Computed values

Si-H bond cleavage in Si(GeH₃)(SiH₃)₂-H (SiGe cluster model) by aqueous HF₂⁻, 3 additional explicit water molecules, 1 M etchant, direct pathway without adduct formation by ωB97M-V/SMD//B3LYP-D4 (remark: this method missed its lab check) → Gibbs energy of the reactant complex relative to the separated reactants (25 °C) 31.4 kJ/mol, Gibbs energy of the transition state relative to the separated reactants (Si-F forms, Si-H breaks and H transfer, 25 °C) 77.0 kJ/mol, Gibbs energy of the product complex relative to the separated reactants (25 °C) -36.2 kJ/mol
Si–O bond cleavage in Si(OSiH₃)₃-OH (a cluster model of SiO₂) by H₃PO₄ together with H₃O⁺ in aqueous solution, 3 extra explicit H2O, [preassociated etchant] = 1 M, associative mechanism by LC-ωPBE-D3(BJ)/SMD//B3LYP-D4 (remark: this method missed its lab check) → Gibbs energy of the reactant complex relative to the separated reactants (25 °C) 20.0 kJ/mol, Gibbs energy of the first transition state relative to the separated reactants (Si-O forms and H transfer, 25 °C) 53.2 kJ/mol, Gibbs energy of the intermediate relative to the separated reactants (adduct, 25 °C) 52.0 kJ/mol, Gibbs energy of the product complex relative to the separated reactants (25 °C) 4.3 kJ/mol
Si–C bond cleavage in the SiC or SiCO cluster model Si(OH)₂F-CH₂SiH₃ by HF₂⁻ in aqueous solution, 3 extra explicit H2O, [etchant] = 1 M, associative pathway by LC-ωPBE-D3(BJ)/SMD//B3LYP-D4 (remark: this method missed its lab check) → Gibbs energy of the reactant complex relative to the separated reactants (25 °C) 14.6 kJ/mol, Gibbs energy of the first transition state relative to the separated reactants (Si-F forms and H transfer, 25 °C) 71.5 kJ/mol, Gibbs energy of the intermediate relative to the separated reactants (adduct, 25 °C) 28.6 kJ/mol, Gibbs energy of the second transition state relative to the separated reactants (Si-C breaks and H transfer, 25 °C) 143.1 kJ/mol, Gibbs energy of the product complex relative to the separated reactants (25 °C) -82.0 kJ/mol
the aqueous cleavage of the Si-H bond of SiH2(SiH3)-H (a cluster model of silicon) by OH⁻, 3 further explicit waters, etchant at 1 mol/L, associative path by r²SCAN-D4/SMD//B3LYP-D4 (remark: this method missed its lab check) → Gibbs energy of the reactant complex relative to the separated reactants (25 °C) 28.2 kJ/mol, Gibbs energy of the first transition state relative to the separated reactants (Si-O forms, 25 °C) 48.7 kJ/mol, Gibbs energy of the first intermediate relative to the separated reactants (adduct, 25 °C) 37.9 kJ/mol, Gibbs energy of the second transition state relative to the separated reactants (Si-H breaks, 25 °C) 61.2 kJ/mol, Gibbs energy of the second intermediate relative to the separated reactants (with the bond broken and a new group on the center, 25 °C) 43.3 kJ/mol, Gibbs energy of the product complex relative to the separated reactants (25 °C) -63.1 kJ/mol
Si–Ge bond cleavage in Si(GeH₃)(OH)₂-GeH₃ (a cluster model of SiGe) by HF in aqueous solution, 3 extra explicit H2O, [etchant] = 1 M, associative pathway by ωB97M-V/SMD//B3LYP-D4 (remark: this method missed its lab check) → Gibbs energy of the reactant complex relative to the separated reactants (25 °C) 23.0 kJ/mol, Gibbs energy of the first transition state relative to the separated reactants (Si-F forms and 2 H transfers, 25 °C) 53.7 kJ/mol, Gibbs energy of the first intermediate relative to the separated reactants (adduct, 25 °C) 45.9 kJ/mol, Gibbs energy of the second intermediate relative to the separated reactants (with the bond broken and a new group on the center, 25 °C) 36.5 kJ/mol, Gibbs energy of the product complex relative to the separated reactants (25 °C) -99.4 kJ/mol
Si(OSiH₃)₂(OH)-OSiH₃ + NH₂OH(aq) (Si–O cleavage, attack via the etchant's O, SiO₂ cluster model), 3 extra explicit H2O, [etchant] = 1 M, associative pathway by r²SCAN-D4/SMD//B3LYP-D4 (remark: this method missed its lab check) → Gibbs energy of the reactant complex relative to the separated reactants (25 °C) 14.6 kJ/mol, Gibbs energy of the first transition state relative to the separated reactants (Si-O forms, 25 °C) 37.5 kJ/mol, Gibbs energy of the first intermediate relative to the separated reactants (adduct, 25 °C) 27.3 kJ/mol, Gibbs energy of the second intermediate relative to the separated reactants (adduct, 25 °C) 82.9 kJ/mol, Gibbs energy of the product complex relative to the separated reactants (25 °C) 38.7 kJ/mol
aqueous In-O scission with F⁻ as the etching species (In(OH)₂(H₂O)-OIn(OH)₂(H₂O) cluster for In₂O₃), explicit solvation by 3 further H2O, 1 mol dm⁻³ etchant, mechanism in which the metal first coordinates the new ligand by PBE0-D3(BJ)/SMD//B3LYP-D4 (remark: this method missed its lab check; includes the metal's uptake of water; the metal may hold too few waters; forms with a further bridge, which can be much lower, were left out) → Gibbs energy of the reactant complex relative to the separated reactants (25 °C) -15.9 kJ/mol, Gibbs energy of the first transition state relative to the separated reactants (In-F forms, 25 °C) 10.1 kJ/mol, Gibbs energy of the intermediate relative to the separated reactants (with the bond whole and a new group other than water on the metal, 25 °C) -28.9 kJ/mol, Gibbs energy of the second transition state relative to the separated reactants (In-O breaks, 25 °C) 2.3 kJ/mol, Gibbs energy of the product complex relative to the separated reactants (25 °C) -12.8 kJ/mol
NH₃-promoted aqueous-phase hydrolysis of the Ta-O linkage in the TaO(OH)₂-OTaO(OH)₂ cluster representing Ta₂O₅, with 3 extra water molecules treated explicitly, 1 mol L⁻¹ etchant, via hydrolysis by LC-ωPBE-D3(BJ)/SMD//B3LYP-D4 (remark: this method missed its lab check; includes the metal's uptake of water; the metal may hold too few waters; forms with a further bridge, which can be much lower, were left out) → Gibbs energy of the reactant complex relative to the separated reactants (25 °C) -93.1 kJ/mol, Gibbs energy of the product complex relative to the separated reactants (25 °C) -30.6 kJ/mol